Computed values

orthorhombic InGa2AsSb2 in #44, Si on the As site, doped with 11.1% silicon | DFT-r2SCAN | unit-cell edge length a: 4.323 Å | b-axis lattice constant: 12.92 Å | cell length c: 6.139 Å | average nearest-neighbor distance at the 4-coordinate dopant site: 2.479 Å | lattice volume change on a per-atom basis: -0.219 %
trigonal Fe4Co (10-10) in #164, 8.4 Å thick film | DFT-PBEsol (remark: doubtful) | magnetic moment per atom: 0.63 Bohr magnetons per atom
monoclinic Sr2SiF8 (001) in #12, 13.1 Å thick film | sX-LDA | ionization potential (IP): 8.38 eV
trigonal Hf2Zr3N4 (10-10) in #164, 11.1 Å thick film | BEEF-vdW | electronic density of states near the Fermi level (within about 0.2 eV): 0.570 states/eV per atom
orthorhombic Ti3AlO in #63, neutral Ti monovacancy (15-fold site), relative to the pure elements, supercell of 30 atoms | DFT-HSE06 (remark: doubtful: it includes the strain energy of another functional's geometry) | defect formation energy: 2.30 eV
orthorhombic Ti3Si in #63, Ga on the Si site, substitution level 1/8 | DFT-PBEsol | electronic density of states near the Fermi level (within about 0.4 eV): 1.002 states/eV per atom
orthorhombic La2Cu2O5 in #55, Zr on the Cu site, substitution level 1/8 | DFT-PBEsol | ΔE_sub: -6.06 eV
tetragonal Nb3WMo4 in #123 | r2SCAN+SOC | electronic density of states near the Fermi level (within about 0.4 eV): 0.553 states/eV per atom
cubic perovskite strontium metasilicate, Ca on the Sr site, substitution level 1/8 | DD-PBE0+SOC | calculated largest energy gap near the Fermi level: 5.848 eV | calculated HOMO-LUMO gap: 5.848 eV
orthorhombic ZnGa2SnN4 in #25, neutral N self-interstitial, 32-atom supercell | r2SCAN+rVV10 | net spin magnetisation per cell: 1.031 μB | largest atomic spin magnetic moment: 0.237 μB
orthorhombic Co5Ga3 in #65 | DFT-r2SCAN | unit-cell edge length a: 5.692 Å | b-axis lattice constant: 8.074 Å | cell length c: 4.031 Å
Sc2Pt4AlGe in Amm2, (010) surface, 8.8 Å film | DFT-r2SCAN | surface energy: 1.75 J/m^2
Hf4NbC2N3 in I4mm | DFT-r2SCAN | unit-cell edge length a: 3.208 Å | cell length c: 22.79 Å | D_calc: 12.36 g/cm3 | mean nearest-neighbor separation: 2.239 Å | smallest interatomic separation: 2.217 Å
tetragonal Sr2PdAg (110) in #123, 7.9 Å thick film | DFT-HSE06 | work function φ: 2.67 eV
6H-perovskite Ba3CaRu2O9, neutral O monovacancy (next to 2 Ru), 30-atom supercell | r2SCAN+D3(BJ)-ATM (remark: not the ground state; doubtful: the cells may be in different spin or electronic states, so their differences needn't come from the stated change) | calculated HOMO-LUMO gap: 0.072 eV
tetragonal ordered Hf0.5Zr0.5O2 (110) in #141, 5.3 Å thick film | DFT-HSE06 | ionization potential (IP): 5.07 eV
Ag2CO3 in P21/m, As substituting for C, 16.7% As | DFT-r2SCAN | unit-cell edge length a: 3.185 Å | b-axis lattice constant: 9.930 Å | cell length c: 4.924 Å | average nearest-neighbor distance at the 3-coordinate dopant site: 1.676 Å | lattice volume change on a per-atom basis: 3.633 %
orthorhombic Ti3InO in #63, neutral antisite Ti on the In sublattice, 30-atom supercell | DFT-r2SCAN | electronic density of states near the Fermi level (within about 0.4 eV): 0.672 states/eV per atom
Cu3In in P63/mmc, Hg substituting for In, 1 in 6 | DFT-r2SCAN | ΔE_sub: 0.56 eV
hexagonal CeCo3B2 in #191, neutral antisite Co on the B sublattice, 36-atom supercell | N12 | electronic density of states near the Fermi level (within about 0.4 eV): 0.967 states/eV per atom
monoclinic Zn3SSe2 in #8, Te on the Se site (site 1 of 4), substitution level 1/12 | optB88-vdW (remark: doubtful: it includes the strain energy of another functional's geometry) | ΔE_sub: 0.78 eV
SrCd2 in Imma | DFT (LDA) | electronic density of states near the Fermi level (within about 0.2 eV): 0.700 states/eV per atom
monoclinic lithium titanium pyrophosphate (LiTiP2O7) in #4, neutral Ti monovacancy, relative to the pure elements, supercell of 44 atoms | MACE-MPA-0 (machine-learned potential) (remark: doubtful: a label or description may not fit the structure that was computed) | defect formation energy: 3.59 eV
triclinic Pd4NiPt in #1 | EAM (force field) (remark: doubtful: the cell and its end members may not have kept one structure) | energy of mixing ΔE_mix (reference states: Pd2Ni and Pd2Pt, both in space group C2/m): -3.747 meV atom⁻¹
LaAg3Zn2 in P6/mmm | DFT-HSE06 | electronic density of states near the Fermi level (within about 0.4 eV): 0.468 states/eV per atom
SrPb3Ti2O8 in Amm2 | DFT-PBEsol | V/N: 13.7 Å3/atom
orthorhombic Cs2NiPo2 (010) in #71, 8.4 Å thick film | r2SCAN+rVV10 (remark: doubtful: it includes the strain energy of another functional's geometry) | surface energy: 0.39 J/m^2
cubic ScRhNiZn in #216 | DFT-PBEsol | electronic density of states near the Fermi level (within about 0.4 eV): 0.475 states/eV per atom
tetragonal Ba2ZnAl7 in #115, neutral Ba monovacancy, relative to the pure elements, supercell of 40 atoms | DFT-HSE06 (remark: doubtful: it includes the strain energy of another functional's geometry) | defect formation energy: 3.63 eV
monoclinic Al6N4PSb in #8, neutral Al monovacancy (site 1 of 6), relative to the pure elements, supercell of 24 atoms | SevenNet-0 (machine-learned potential) | defect formation energy: 2.15 eV
Ti2MoGe2Si4 in C222, Sn substituting for Ge, 1 in 8 | SevenNet-0 (machine-learned potential) | ΔE_sub: 1.05 eV
monoclinic La5YAs6 in #12 | DFT-r2SCAN | unit-cell edge length a: 7.522 Å | b-axis lattice constant: 13.03 Å | cell length c: 7.521 Å | D_calc: 5.893 g/cm3 | mean nearest-neighbor separation: 3.034 Å | β (conventional cell): 109.5 deg